First-principles data

rev-vdW-DF2 gives SiCH₃ on the (110) surface of tungsten a q_Bader(ads) of -0.19 e, a Δφ on adsorption at 1.14 nm² per adsorbate of -0.33 eV and a highest harmonic wavenumber of the adsorbate of 3032 cm⁻¹.
r2SCAN+rVV10 gives Ti(NMe2)4 adsorbed on bare Si(100), with buckled dimers (p(2×2)) (0.85 intact molecules per nm²) (remark: partly dissociated, with a bond stretched by over 18%) a total Bader charge summed over the adsorbate atoms, net of nuclear charge of -0.45 e and a vacuum level shift upon adsorption of -1.63 eV.
rev-vdW-DF2 predicts that NH2NH adsorbed on Ir(111) precovered with 1.9 acac per nm² (1.61 nm² cell, acac: acetylacetonate) has a q_Bader(ads) of -0.14 e, a ΔΦ_ads of -0.37 eV and a highest harmonic wavenumber of the adsorbate of 3354 cm⁻¹.
rev-vdW-DF2 predicts that ring-C5 adsorbed on Ru(10-15) (ring-C5: a ring of bare carbon atoms) has a q_Bader(ads) of -1.38 e, a Δφ on adsorption at 1.35 nm² per adsorbate of 0.24 eV and a highest harmonic wavenumber of the adsorbate of 965 cm⁻¹.
rev-vdW-DF2 predicts that NH₂ adsorbed on the Mo(110) surface precovered with 10.7 × 10^14 F atoms/cm² (simulation cell of 1.12 nm² in the surface plane) (remark: the layer has a lower arrangement that the search missed) has a q_Bader(ads) of -0.39 e, a ΔΦ_ads of -0.34 eV and a highest harmonic wavenumber of the adsorbate of 3415 cm⁻¹.
rev-vdW-DF2 predicts that SiH₂Cl₂/C54-TiSi₂(111) (Si-terminated, Si precoverage 8.8 nm⁻²) (simulation cell of 1.36 nm² in the surface plane) has a q_Bader(ads) of -0.05 e, a ΔΦ_ads of -0.14 eV and a highest harmonic wavenumber of the adsorbate of 2213 cm⁻¹.
rev-vdW-DF2 predicts that AlH2(N(CH3)3) adsorbed on Al-terminated θ-CuAl2(001) has a q_Bader(ads) of -0.32 e, a Δφ on adsorption at 1.46 nm² per adsorbate of -1.08 eV and a highest harmonic wavenumber of the adsorbate of 3043 cm⁻¹.
rev-vdW-DF2 predicts that Co(cyclo[CCHCHCHCH]) adsorbed on Co/Si-terminated CoSi(100) precovered with 13.7 Si per nm² (simulation cell of 1.17 nm² in the surface plane) (remark: the surface itself rearranges) has a q_Bader(ads) of -0.95 e, a ΔΦ_ads of -0.42 eV and a highest harmonic wavenumber of the adsorbate of 3142 cm⁻¹.
r2SCAN+rVV10 gives NH₂ on dried a-SiO₂, free OH density 1.4 × 10¹⁴ cm⁻², with strained, exposed Si (0.69 intact molecules per nm²) (remark: one small patch, and a learned potential made the glass; the surface is metastable, as it has a lower form) a total Bader charge summed over the adsorbate atoms, net of nuclear charge of -0.17 e, a vacuum level shift upon adsorption of -0.57 eV and an adsorbate spin magnetic moment from Hirshfeld partitioning (absolute value) of 0.70 Bohr magnetons.
r2SCAN+rVV10 predicts that MoO2Cl2 adsorbed on bare amorphous InGaZnO4 (coverage 0.86 per nm², intact) (remark: partly dissociated, with a bond stretched by over 18%; one small patch, and a learned potential made the glass; at best metastable, as a reacted form is lower in r2SCAN+rVV10) has a total Bader charge summed over the adsorbate atoms, net of nuclear charge of -0.12 e and a vacuum level shift upon adsorption of 0.05 eV.
rev-vdW-DF2 gives c-CCHCHCHCH on CoSi₂(110) with mixed Co/Si termination a q_Bader(ads) of -1.21 e, a Δφ on adsorption at 1.21 nm² per adsorbate of -0.39 eV and a highest harmonic wavenumber of the adsorbate of 3132 cm⁻¹.
rev-vdW-DF2 gives Al(Me-amd)(CH3) adsorbed on Cu(111) (Me-amd: N,N'-dimethylacetamidinate) a q_Bader(ads) of 0.51 e, a Δφ on adsorption at 0.9 nm² per adsorbate of -1.07 eV and a highest harmonic wavenumber of the adsorbate of 3054 cm⁻¹.